Simulation summary

r2SCAN-D4//ωB97X-D3(BJ) run on gas-phase dissociative electron attachment e⁻ + YCl2(OiPr) → YCl(OiPr)⁻ + Cl (remark: not checked against measurements) finished: reaction threshold energy from thermochemistry at 0 K = 4.40 eV
r2SCAN+rVV10//rev-vdW-DF2 run on H2O adsorbed on Ru(10-15) precovered with 13.3 O per nm², 1.35 nm² cell (remark: the same calculation in rev-vdW-DF2 missed its lab check on clean surfaces; the layer rearranges into a higher form than its reference, and a lower one may exist; the search may have missed a lower arrangement of the layer) finished: adsorption energy E_ads (negative = bound) = -0.89 eV, change in adsorption energy relative to the clean surface (positive = weaker binding) = 0.11 eV
r2SCAN+rVV10 run on ZnEt2 adsorbed on bare amorphous InGaZnO4, coverage 0.86 per nm², reacted: split into ZnC2H5 (on O) and C2H5 (on In), 1 Zn-C bond opened (remark: not checked against measurements; one small patch, and a learned potential made the glass; other products may be lower) finished: reactive adsorption energy from the gas (negative if exothermic) = -2.83 eV
ωB97X-D3(BJ) run on gaseous Ru(Me-amd)2(CO)⁺, doublet, cation of: carbonylbis(N,N'-dimethylacetamidinato)ruthenium finished: zero point energy (ZPE) = 7.435 eV
B2GP-PLYP-D3(BJ)//ωB97X-D3(BJ) run on gas-phase dissociative ionization e⁻ + ZrCp(NMe2)2 → Zr(NMe2)2 + Cp⁺ + 2 e⁻ (remark: not checked against measurements; a ground state's spin is unsure) finished: reaction threshold energy from thermochemistry at 0 K = 12.83 eV
scalar-relativistic r2SCAN run on S + V system (two neutral atoms in free space), V → S (at rest), vs. E_lab, classical scattering on the repulsive part of V(r), lowest state found (remark: not checked against measurements) finished: Sn(E = 259 eV) = 382 eV Å², Sn(E = 777 eV) = 690 eV Å², Sn(E = 2589 eV) = 1090 eV Å², Sn(E = 7767 eV) = 1470 eV Å²
DD-PBE0 on HSE06 geometries run on α-quartz silicon(IV) oxide, pair made of zirconium replacing silicon and an oxygen vacancy, charge -1, spin 1/2, about C1 symmetry, nucleus: Si with 4 O at 1.58 to 1.63 Å, 3.27 Å from the atom with the most spin (remark: the isotropic part lacks core polarization) finished: isotropic HFCC of ²⁹Si = -19.8 MHz, b(²⁹Si) (A∥ = a + 2b) = -1.09 MHz
r2SCAN+rVV10 run on a-Al2O3 with an OH site density of 7.2 sites/nm², Mo(CO)6 adsorbed on a full inhibitor layer of pivalic acid (bound by tBuCOOH + OH* → C5H9O2* + H2O; 3.6 per nm²), less one molecule per cell,, surface cell area 1.11 nm² (remark: one patch of a glass that a learned potential made; the slab has a lower form) finished: shortest adsorbate–surface O–H distance (O of the adsorbate, H of the surface) = 2.51 angstrom, Δz of the precursor's Mo from the undisturbed layer's top heavy atom, positive above it = 1.9 angstrom, Bader charge of the adsorbate = -0.02 e
B2GP-PLYP-D3(BJ)//ωB97X-D3(BJ) run on gaseous W(OMe)2, name: dimethoxotungsten (remark: not checked against measurements; a ground state's spin is unsure) finished: IE_v = 6.56 eV, adiabatic IE = 6.52 eV
RPBE//rev-vdW-DF2 run on the reaction Ta(CH3)3Cl* → Ta(CH3)3* + Cl* on N-terminated ε-TaN(10-11) finished: intrinsic activation energy of the surface step, from the adsorbed reactant = 0.40 eV
vdW-DF2 run on HexSH adsorbed on TiN(111), with a full layer of O in the places of the next N, non-dissociative adsorption, θ = 0.68 nm⁻² (remark: not checked against measurements; the slab relaxes otherwise than in r2SCAN+rVV10; an idealized termination) finished: adsorption energy (negative if bound) = -1.24 eV
r2SCAN+rVV10//rev-vdW-DF2 run on Zn(C2H5)2F on the (110) surface of molybdenum (remark: the same calculation in rev-vdW-DF2 missed its lab check; a bond is so stretched that an adsorbate may be little more than its pieces; some starts fell apart, so it may be short-lived) finished: ΔEf [Zn(s), CH4(g), HF(g), H2(g) reference] = 0.95 eV